Computed values

We ran r2SCAN on a Ga atom (with a share of the trapped electrons; neighbours O at 1.84, 1.93 and 2.01 Å; nearest metal Zn at 2.39 Å; 1.67 Å from the defect) at an O vacancy with one H 3.5 Å away (charge -1; as H on metal; the missing O was bonded to 1 Ga and 3 Zn; the metals nearest to the vacant site are Zn at 1.5 Å, Ga at 1.7 Å, Zn at 2.0 Å, In at 3.3 Å and Ga at 3.5 Å) in amorphous In-Ga-Zn-O (In:Ga:Zn = 3:2:1) (remark: such values missed their lab check; a learned potential made the glass; metals trap two of the electrons, and in HSE06 such forms are almost never as stable as charge +1) and found that its ⁷¹Ga quadrupolar coupling constant C_Q is -29.9 MHz and its quadrupolar asymmetry parameter ηQ is 0.87.
We ran DD-r2SCAN on tantalum on the hafnium site neighboring scandium on the hafnium site (Ta_Hf–Sc_Hf) in ordered Hf0.5Zr0.5O2 (space group Pc) (ordered phase of the alloy, minimum-energy defect configuration at each q) (remark: the supercell may bias an open shell's anisotropy; not checked against measurements) and found that its dE_f/dε_∥ ((001) biaxial strain, tension positive, charge state +1, EF = E_VBM) is 72 meV/% and its ∂E_form/∂ε for [100] uniaxial loading with free lateral relaxation, tensile strain positive, charge +1, Fermi energy at the VBM is 8 meV/%.
When oxygen on the nitrogen site neighboring magnesium on the boron site (O_N–Mg_B) in hexagonal BN (at the measured lattice, charge -1, spin 1/2, about Cs symmetry, nucleus: N with 3 B at 1.43 to 1.45 Å, 4.11 Å from the atom with the most spin, mean of 2 alike) is calculated with r2SCAN on HSE06 geometries (remark: in a test radical the isotropic part was over 25% off the all-electron value), the ¹⁴N isotropic hyperfine coupling constant is 0.69 MHz and the nitrogen-14 anisotropic hyperfine parameter (A∥ − a)/2 is 0.13 MHz.
When TaI(ad) → Ta(ad) + I(ad) on the Al-terminated Al3Ta(110) slab pre-dosed with 9.3 C per nm² (surface cell area 1.4 nm²) is calculated with harmonic transition-state theory on optB88-vdW//rev-vdW-DF2 (remark: the same calculation in rev-vdW-DF2 missed its lab check on clean surfaces' barriers; the surface itself rearranges; the layer rearranges into a lower form than its reference; the layer has a lower arrangement that the search missed; counts from the reactant's rearranged layer; the search may have missed a lower arrangement of the layer; may include a further rebuilding of the surface), the base-10 logarithm of the forward reaction rate constant in s⁻¹ at 200 °C is 5.7, the base-10 logarithm of the forward reaction rate constant in s⁻¹ at 300 °C is 6.9 and the base-10 logarithm of the forward reaction rate constant in s⁻¹ at 400 °C is 7.7.
We ran RPBE//rev-vdW-DF2 on SiH2I2* → SiHI2* + H* on the Si-terminated TaSi2(10-12) surface with 7.9 CH3/nm² preadsorbed (surface cell area 1.53 nm²) (remark: the surface itself rearranges; an adsorbed state may be short-lived; it may split as it lands; the layer has a lower arrangement that the search missed; the saddle is mainly another motion than the bond's breaking; the reactant is unbound in this method, so this means little) and found that its forward activation barrier from the adsorbed reactant is 1.45 eV.
We ran harmonic transition-state theory on r2SCAN+rVV10//rev-vdW-DF2 on the Al(N(CH3)2)2Br* → Al(N(CH3)2)2* + Br* step on Al-terminated ZrAl3(110) in the D0₂₃ (tI16) structure (remark: the same calculation in rev-vdW-DF2 missed its lab check on barriers) and found that its base-10 logarithm of the forward reaction rate constant in s⁻¹ at 200 °C is 10.3, its base-10 logarithm of the forward reaction rate constant in s⁻¹ at 300 °C is 10.7, its base-10 logarithm of the forward reaction rate constant in s⁻¹ at 400 °C is 11.1, its lg(k_rev/s⁻¹) at 300 °C, site-normalised, unit coverages is 10.2 and its log10 of the fraction of gas-phase collisions with the surface that lead to reaction at 300 °C is 0.0.
We ran r2SCAN on an In atom (bonded to 6 O; 3.62 Å from the defect) at interstitial H (charge -1; as a hydroxyl; nearest metals In at 2.6 Å, In at 2.7 Å, In at 2.7 Å, In at 2.7 Å and In at 2.9 Å) in non-crystalline In2O3 (remark: such values missed their lab check, which had only other elements; a learned potential made the glass; it may ionize in a larger cell; metals trap two of the electrons, and in HSE06 such forms are almost never as stable as charge +1) and found that its ¹¹⁵In quadrupolar coupling constant C_Q is -318 MHz and its quadrupolar asymmetry parameter ηQ is 0.74.
We ran RPBE//rev-vdW-DF2 on the formation of NH* and OH* from NH2* and O* on the silicon-terminated HfSi(210) surface (indexed with b < c < a) (remark: not checked against measurements) and found that its ΔE of reaction with adsorbates at infinite separation is 0.04 eV.
We ran r2SCAN+rVV10 on zinc on the molybdenum site (Zn_Mo) in 2H-MoTe2 and found that its Bader charge on Zn for defect charge state q = +2 is 0.46 e and its Bader charge on Zn for defect charge state q = -2 is 0.43 e.
We ran HSE06 on magnesium on the aluminum site neighboring chlorine on the oxygen site (Mg_Al–Cl_O) in sapphire (Al2O3) (charge +1, spin 1/2, about C1 symmetry, nucleus: O with 3 Al at 1.85 to 1.96 Å and 1 Mg at 2.22 Å, 2.65 Å from the atom with the most spin) (remark: this charge is never the stable one) and found that its oxygen-17 hyperfine interaction tensor eigenvalue closest to zero is 0.80 MHz, its oxygen-17 hyperfine interaction tensor eigenvalue with the middle absolute value is 0.85 MHz, its oxygen-17 hyperfine interaction tensor eigenvalue farthest from zero is -14.8 MHz and its core-polarization contribution to the ¹⁷O isotropic hyperfine coupling constant is 4.06 MHz.
When O on N's site next to a vacancy of N in beta-Si3N4 (space group P63/m) (on the N site with 3 Si neighbours at a mean 1.73 Å and the N site with 3 Si neighbours at a mean 1.74 Å, net spin 1 μB at charge +1 and 0 μB at charge 0) is calculated with HSE06 (remark: one charge is never the lowest (negative U)), the ε(0/+1) − Ev is 1.70 eV and the Ec − ε(0/+1) is 4.07 eV.
We ran PBEsol on grain-boundary diffusion of Al along the (11-23)[1-100] symmetric tilt boundary of hcp Ru (remark: the same calculation in r2SCAN missed its lab check) and found that its substitutional aluminum energy relative to the most stable aluminum state there is 0.00 eV, its energy of the Al–vacancy pair on the Ru lattice sites above the Al ground-state configuration there is 1.70 eV and its energy of the Al interstitial/interstitialcy relative to the lowest-energy Al configuration there is 1.76 eV.
We ran DD-r2SCAN on a native oxygen interstitial (O_i) in ferroelectric orthorhombic HfO2 (total magnetization (μB): 0 for q = +2, 1 for q = +1, metastable minimum for q = +2) (remark: a lower electronic state was found; one charge is never the lowest (negative U); such values missed their lab check) and found that its vertical luminescence energy for conduction-band electron capture, initial defect charge +2 is 1.87 eV and its vertical hole photoionization energy of the defect in charge state +2 is 5.01 eV.
We ran rev-vdW-DF2 on the loss of one O atom from adsorbed HCOOH to the Mo(110) surface, leaving CHOH* and O*, at a (CH3)3CN precoverage of 2.9 per nm² (surface cell area 1.75 nm²) and found that its dTS(O-C), breaking bond is 1.77 angstrom, its magnitude of the TS imaginary frequency with the slab atoms held fixed is 458 cm^-1, its net QTAIM charge on the adsorbate in the transition state is -1.24 e and its ZPE(TS) − ZPE(reactant state) is -0.05 eV.
We ran HSE06 on r2SCAN geometries on substitutional Ga on the As site at the As core of the undissociated 60° dislocation in GaAs (space group F-43m) (Burgers vector 1/2⟨110⟩, line along ⟨110⟩, glide plane (111), core structure: glide set, with a 5/7 ring and a single period, one defect per 16.0 Å of line) (remark: not checked against measurements) and found that its equilibrium charge state q at the dislocation core for EF = E_VBM + Eg/2 is 0.00 e, its lowest-formation-energy charge state in the bulk crystal, EF at midgap is -1 e, its charge transition level ε(+2/+1) at the dislocation core, relative to the bulk VBM is 0.51 eV, its charge transition level ε(+1/0) at the dislocation core, relative to the bulk VBM is 0.67 eV, its (+1/0) transition level above the bulk valence band maximum for the defect in bulk material is 0.13 eV and its (0/-1) transition level above the bulk valence band maximum for the defect in bulk material is 0.33 eV.
We ran LC-ωPBE-D3(BJ)/SMD//B3LYP-D4 on the aqueous cleavage of the Si-N bond of SiF3-N(CH3)2 (a cluster model of SiCN) by HF2⁻ (3 further explicit waters, etchant at 1 mol/L, associative path) (remark: this method missed its lab check; the change with temperature is unreliable; ωB97M-V's Si-N barriers are far below those from measured etch rates) and found that its log10 of the per-bond transition state theory rate in s⁻¹ at 80 °C in 1 M etchant is 3.6.